Simulation summary

Ti2ZrSi2Ge (Cmmm), -0.75% uniaxial strain along [100]; PBE; volume: 16.3 Å³/atom
W6Ta (I4/mmm), -0.75% biaxial strain in the (001) plane; WC (remark: doubtful); density of states within about 0.2 eV of the Fermi energy: 0.350 states/eV per atom
AuIn4 (Ccce); PBE (remark: doubtful: it includes the strain energy of another functional's geometry); heat of formation: -0.10 eV atom⁻¹
RhCo (P3m1), P3m1 order with 12% unlike pairs; WC; density of states within about 0.4 eV of the Fermi energy: 1.271 states/eV per atom; spin polarization ratio near the Fermi energy: -21.30 %; largest local magnetic moment (spin contribution): 1.741 μ_B